- Ru4ZnSi3 (space group R-3m), spin-orbit: if heavy: DFT-r2SCAN phonon-limited resistivity at 300 K along the best direction in r2SCAN, with any correction for spin-orbit coupling 9.42 μΩ cm, ratio of the highest to the lowest resistivity by direction in r2SCAN, with any correction for spin-orbit coupling 1.83, phonon-limited resistivity at 77 K by Ziman's formula in r2SCAN, with any correction for spin-orbit coupling 1.60 μΩ cm, rise of the phonon-limited resistivity with temperature at 300 K in r2SCAN, with any correction for spin-orbit coupling 0.374 % per K, Drude lifetime of the electrons at 300 K in r2SCAN, with any correction for spin-orbit coupling 14.3 fs, plasma energy in r2SCAN, with any correction for spin-orbit coupling 5.56 eV
- tetragonal ErOI (space group #130): r2SCAN+rVV10 formation energy -3.07 eV/atom
- monoclinic AlNbO4: r2SCAN, of the electrons alone, at long wavelengths birefringence 0.120, refractive index 1.974
- Lu2MoO6 (space group C2/c): DFT-r2SCAN formation energy -3.16 eV/atom
- KSrI3 (space group R3c): DFT-r2SCAN net magnetic moment 0.00 μB/atom
- YMnCu4 (space group F-43m): DFT-r2SCAN volume 14.9 Å³/atom
- Rh6Sn5Bi (space group P-6): DFT-r2SCAN density 9.91 g/cm³, energy above competing phases 41 meV/atom, cohesive energy 4.67 eV/atom, states at Fermi level 0.31 per eV per atom
- monoclinic CsRbHfWB2O9 (space group #5): DFT-r2SCAN electronic permittivity 2.62, lowest optical vibration at Γ 21 cm⁻¹, highest vibration at Γ, with the longitudinal shift 1435 cm⁻¹